Calculated properties

1. polar orthorhombic ZrO2 (space group 29) with cation-site Bi at 18.8% and compensating O vacancies on 4.69% of the O sublattice, unstressed, one Zr26Bi6O61 special quasi-random structure, single-domain, long axis labelled 1, positive 3 along the polarization relative to the fluorite parent phase: r²SCAN+rVV10 (remark: a more distorted form of the stress-free polar phase is lower) clamped-ion piezoelectric coefficient e33 0.62 C/m2, internal-relaxation part of the piezoelectric stress coefficient e33 -1.81 C/m2, frozen-ion elastic constant C33 371 GPa
2. InGaZnO4 quenched into the amorphous state at 3 K ps⁻¹, O atom (of a hydroxyl; neighbours Ga at 1.94 Å (which has 4 O), In at 2.29 Å (5 O), In at 2.59 Å (6 O); H at 0.976 Å; 0.98 Å from the defect) at an O vacancy holding two H (charge +2; as one H on metal and a hydroxyl; the missing O was bonded to 2 In, 1 Ga and 1 Zn; nearest metals Ga at 1.9 Å, Zn at 2.1 Å, In at 2.3 Å, In at 2.5 Å and Zn at 3.3 Å): DFT-r2SCAN (remark: such values missed their lab check; a learned potential made the glass; the sign means little, as η is near 1) ¹⁷O QCC (C_Q) -5.63 MHz, asymmetry parameter η of the electric field gradient tensor 0.88
3. amorphous SiO2 (1.4 free OH per nm²), ligand transfer O* + CCl4 → O-CCl3* + Cl*, which hands Cl to a top Si atom (originally bonded to 4 O), surface area of 1.45 nm² per cell: HSE06-D3(BJ)//r²SCAN+rVV10 with a CCSD(T) cluster correction (remark: not checked against measurements; one patch of a glass that a learned potential made; the saddle may be that of another motion; the site is in a strained three-membered ring; the surface is metastable, as it has a lower form) ΔE‡ relative to the adsorbed state 2.67 eV, saddle-point energy relative to the separated reactants 2.06 eV, reverse activation energy 3.70 eV, largest cumulative energy rise between any state and a later one on the reaction pathway 2.67 eV
4. anation of aqueous [TiF3(H2O)3] by F⁻ to give [TiF4(H2O)2]⁻ and H2O: LC-ωPBE-D3(BJ)/SMD//B3LYP-D4 with no outer waters (remark: the same calculation in ωB97M-V/SMD missed its lab check; the method's mean absolute error on like measurements is 8.8 log units) log stability constant (log₁₀ K) at 25 °C 13.4
5. transition state in the aqueous cleavage of the Ga-O bond of Ga(OH)2(H2O)-OSi(OH)3 (a cluster model of a silicate of Ga) by OH⁻, 3 further explicit waters, etchant at 1 mol/L, hydrolysis; at this point: Ga-O breaks and 2 H transfers: ωB97M-V/SMD//B3LYP-D4 Ga-O Wiberg bond order (bond to the leaving group) 0.33, partial charge on the central Ga from IAO population analysis 1.30 e, partial charge on the leaving oxygen from intrinsic atomic orbital analysis -0.94 e
6. free-standing HfO2 slab (parent phase: polar orthorhombic Pca21, orientation: (101), cation layers: 8), polar axis c, in-plane lattice relaxed, with areas as cut, with 1 × (OH⁻ added on the positive face and H⁺ added on the negative face) per 36 Å² cell: r²SCAN+rVV10 (remark: not checked against measurements) d_1,2 (cation layers numbered from the P+ surface) 1.646 Å, d_2,3 (cation layers numbered from the P+ surface) 1.837 Å, d_3,4 (cation layers numbered from the P+ surface) 1.820 Å, d_4,5 (cation layers numbered from the P+ surface) 1.843 Å, d_5,6 (cation layers numbered from the P+ surface) 1.793 Å, d_6,7 (cation layers numbered from the P+ surface) 1.932 Å
7. isolated neutral Sc–In atom pair, lowest electronic state obtained, classical binary collision, repulsive part of the potential only, energy in the centre-of-mass frame: scalar-relativistic PBE0 (remark: not checked against measurements) diffusion cross-section Q⁽¹⁾ at E = 100 eV 4.51 Å², diffusion cross-section Q⁽¹⁾ at E = 300 eV 2.67 Å², diffusion cross-section Q⁽¹⁾ at E = 1000 eV 1.41 Å², diffusion cross-section Q⁽¹⁾ at E = 3000 eV 0.713 Å²
8. second transition state in the aqueous cleavage of the Si-N bond of Si(NH2)3-NHSiH3 (a cluster model of silicon nitride) by HF with acetic acid, 3 further explicit waters, etchant at 1 mol/L, its parts already together, associative path; at this point: H transfer: ωB97M-V/SMD//B3LYP-D4 Si-N Wiberg bond order (bond to the leaving group) 0.60, partial charge on the central Si from IAO population analysis 1.76 e, partial charge on the leaving nitrogen from intrinsic atomic orbital analysis -1.07 e
9. alpha-aluminium oxide, C substitutional on Al, neutral defect with 1 unpaired electron, carbon relaxed off-center: DFT-r2SCAN distance of the carbon atom from its nominal lattice position 0.65 Å
10. short-circuited metal-ferroelectric-metal stack of orthorhombic Pca2_1 HfO2(001) with VO2-terminated SrVO3(001) on both sides, 8 cation planes thick, cubic perovskite SrVO3 strained to fit the film, abrupt single-domain model, polarization counted from cubic fluorite: r²SCAN+rVV10 (remark: not checked against measurements) average out-of-plane polar off-centering of cations relative to anions in the bulk 0.29 Å
11. the reaction CH2NH2* → CH2NH* + H* on Si-terminated tetragonal MoSi2(112): optB88-vdW//rev-vdW-DF2 (remark: the same calculation in rev-vdW-DF2 missed its lab check; the surface itself rearranges) E_a from the adsorbed reactant 1.10 eV
12. gas-phase dissociation HNEt2⁺ → NEt2 + H⁺, parent molecule: diethylamine: ωB97M-V//ωB97X-D3(BJ) (remark: not checked against measurements) ΔE_diss(0 K) 9.43 eV
13. dimerized Si(100) slab (2×1 reconstruction, one terminal H per dimer atom), band of the rock of CH3 bonded to Al (the 3rd highest in wavenumber of 3 such; one mode per cell) at the reacting site after the step Si-H* + AlMe3 → Si-AlMe2* + CH4, in-plane cell area of 1.2 nm²: rev-vdW-DF2 (remark: not checked against measurements; the product may have lower forms) I_IR per cell (E ⊥ surface) 0.0 km/mol
14. the gas-phase dissociative electron attachment e⁻ + IrF3(NH2) → IrF2(NH2)⁻ + F: B2GP-PLYP-D3(BJ)//ωB97X-D3(BJ) (remark: not checked against measurements) thermodynamic threshold (T = 0 K) 1.48 eV
15. bare Mo(110) surface, reaction HfCpCl3 → C5H4Cl3Hf* + H* (by C-H scission; HfCpCl3 = trichloro(cyclopentadienyl)hafnium), A = 1.12 nm² per cell: r²SCAN+rVV10 (remark: this method missed its lab check on barriers; a lower path may exist; other bonds change too; the adsorbed molecule has a nearly broken bond) ΔE‡ (from the adsorbed state) 0.45 eV
16. gas-phase dissociation SnMe3(acac)⁺ → SnMe2(acac)⁺ + CH3, acac: acetylacetonato: ωB97M-V//ωB97X-D3(BJ) (remark: not checked against measurements) ΔE_diss(0 K) 0.27 eV
17. HfO2:(Y,Nb) in the polar Pca2₁ phase, on 3.12% and 3.12% of cation sites respectively, zero pressure, one Hf30YNbO64 SQS: DFT-r2SCAN mean static relative permittivity at constant strain 22.3, static relative permittivity ε_r along the long axis a at constant strain 19.7, ε_b at fixed strain (static) 24.4, ε_33^S (static, polar axis c) 22.8
18. vapor-phase Fe(CO)3(N2) splitting into neutral Fe(CO)2(N2) and CO fragments: PBE0-D3(BJ)//ωB97X-D3(BJ) (remark: not checked against measurements; a ground state's spin is unsure) bond cleavage energy at 0 K 1.41 eV
19. Sb on the Si site at the Σ11 (113)[1-10] symmetric tilt grain boundary in fluorite CoSi2, A = 0.94 nm² per solute: DFT-r2SCAN (remark: not checked against measurements; the host has moments that may be an artifact; the fracture surfaces are metastable) Rice-Wang strengthening energy per solute atom (positive = strengthening, negative = embrittling), solute left at its as-cleaved site -1.06 eV, solute-induced change in work of separation, without solute migration to a more stable surface site -0.18 J/m^2, as-cleaved fracture-surface segregation energy relative to substitutional solute in bulk CoSi2 (negative = attractive) -1.68 eV
20. α-trisilicon tetranitride (P31c), Zr substitutional on Si, Wyckoff position 6c, coordinated by 4 N at an average distance of 1.74 Å: DFT-r2SCAN d_min(Zr–N), q = -4 2.11 Å, Zr off-site displacement, q = -4 0.55 Å
21. one P atom replacing one Si atom 4.4 Å under the Si-terminated (111) face of TiSi2 in the C54 structure, axes chosen so that a < b < c: rev-vdW-DF2 (remark: the clean surface is partly reconstructed) signed vertical distance of P above the clean slab's top atoms -4.38 Å, off-centre displacement of the phosphorus atom 0.03 Å, shortest P–Si distance 2.46 Å, shortest P–Ti distance 2.50 Å, net Bader charge of P -1.07 e, maximum displacement of the host atoms 0.07 Å
22. titanium trialuminide (I4/mmm), off-stoichiometric, +0.2 at.% Al, Strukturbericht D0_22: PBEsol + dilute-defect thermodynamics (remark: the same calculation in r2SCAN missed its lab check on diffusion in compounds) effective activation energy for Al-vacancy-mediated diffusion in the basal plane at 300 °C (formation + migration) 3.43 eV, effective activation energy for Ti-vacancy-mediated diffusion in the basal plane at 300 °C (formation + migration) 3.24 eV, total effective activation energy Q for diffusion perpendicular to the c axis by the Al antisite/vacancy defect pair at 300 °C, sum of formation and migration terms 3.49 eV, total effective activation energy Q for diffusion perpendicular to the c axis by the Ti antisite/vacancy defect pair at 300 °C, sum of formation and migration terms 6.24 eV, in-plane (⟂ c) effective diffusion activation energy at 300 °C, divacancy mechanism, including formation and migration terms 4.17 eV, Q_eff (E_f + E_m) for diffusion via Al interstitials, ⊥ c, 300 °C 3.05 eV
23. reaction Ru(cymene)(tmm)(g) + 28/3 HCHO(g) → Ru(s) + 7 C2H2(g) + 28/3 CO(g) + 37/3 H2(g), cymene: p-cymene, tmm: trimethylenemethane: RPBE//rev-vdW-DF2 (remark: this method missed its lab check, putting depositions too far uphill) electronic energy of reaction 18.63 eV, ΔG_rxn (200 °C, each gas at 1 bar) 3.50 eV, ΔG_rxn (300 °C, each gas at 1 bar) 0.95 eV, ΔG_rxn (400 °C, each gas at 1 bar) -1.64 eV
24. (10-10) face of AlN whose topmost Al atoms each carry one NH2 and whose topmost N atoms each carry one H, band of the wag of NH2 bonded to Al and Hf (mixed with the twist of NH2 bonded to Al and Hf; 2 modes per cell) at the reacting site after the step N-H* + Hf(NEtMe)4 → N-Hf(NEtMe)3* + HNEtMe, in-plane cell area of 0.9 nm²: DFT-PBEsol (remark: the product may have lower forms) intensity-weighted ⟨ν̃_harm⟩ 822 1/cm
25. HfZrO4 (Pc), Ga on Hf's site, polar orthorhombic phase, Hf and Zr in alternate (001) planes, charge 0, spin 1/2, about C1 symmetry, nucleus: O with 1 Hf at 2.03 Å, 1 Ga at 2.05 Å and 1 Zr at 2.15 Å, 2.55 Å from the atom with the most spin: DD-PBE0 on HSE06 geometries (remark: a lower, rearranged state exists) ¹⁷O isotropic hyperfine coupling constant -12.7 MHz, ¹⁷O dipolar hyperfine coupling T (A∥ = a_iso + 2T) -14.4 MHz, nuclear quadrupole coupling constant of ¹⁷O -2.05 MHz, Voronoi spin population of the atom 0.083 electrons
26. In-Ga-O in the amorphous phase (In:Ga at. ratio 1:1), Ga atom (bonded to 4 O; 2.65 Å from the defect) at an O vacancy (charge +2; the missing O was bonded to 1 In and 2 Ga; nearest metals Ga at 1.9 Å, In at 2.5 Å, Ga at 2.7 Å, In at 3.4 Å and Ga at 3.5 Å): DFT-r2SCAN (remark: such values missed their lab check; a learned potential made the glass; includes a lasting rearrangement of the glass) ⁷¹Ga QCC (C_Q) -23.8 MHz, asymmetry parameter η of the electric field gradient tensor 0.89
27. gaseous Cu(acac)(PH3), name: (acetylacetonato)(phosphine)copper: B2GP-PLYP-D3(BJ)//ωB97X-D3(BJ) (remark: not checked against measurements; the double hybrid and the other functionals disagree) VIE 8.65 eV, adiabatic IP 7.90 eV
28. tetragonal strontium titanium oxide, oxygen–strontium divacancy (V_O–V_Sr), charge 0, on the O site with 2 Ti at 1.96 Å and 4 Sr at 2.67 to 2.85 Å: DFT-r2SCAN (remark: such values missed their lab check) initial-state E_B(defective) − E_B(pristine) for O 1s, averaged over 4 atoms 3.7 Å from the defect center 0.07 eV, initial-state E_B(defective) − E_B(pristine) for O 1s, averaged over 2 atoms 4.2 Å from the defect center 0.70 eV, initial-state O 1s BE shift vs. pristine bulk (one atom, 6.1 Å from defect center) 0.20 eV
29. hexagonal La2O3 (P-3m1), Zn on La's site, net spin 2 μB at charge +1 and 1 μB at charge 0: HISS (remark: the same atoms are lower as another defect; from an extrapolated curve; such barriers missed their lab check, and real ones can be far lower) classical barrier for electron capture at charge state +1 (configuration-coordinate diagram) 2.42 eV
30. the intermediate in the aqueous cleavage of the Ga-P bond of Ga(OH)2(H2O)-PH2 (a cluster model of GaP) by acid hydrolysis with H3O⁺, 4 further explicit waters, etchant at 1 mol/L, hydrolysis; at this point: with the bond whole and no new group other than water on the metal: B3LYP-D4/C-PCM distance between the central Ga and the leaving P 2.400 Å
31. the reaction AlCpCl2* → AlCl2* + (Cp)* on Al-terminated γ-TiAl(110): RPBE//rev-vdW-DF2 (remark: this method puts whole depositions too far uphill) reaction energy for separately adsorbed reactants and products 0.01 eV
32. gas-phase IrF6 + SiCl4 ligand-exchange product complex before dissociation into IrClF5 and SiCl3F, quartet spin state: PBE0-D3(BJ)//ωB97X-D3(BJ) (remark: not checked against measurements; strong spin-orbit coupling is left out) enthalpy relative to the separated reactants at 298 K -92.4 kJ mol⁻¹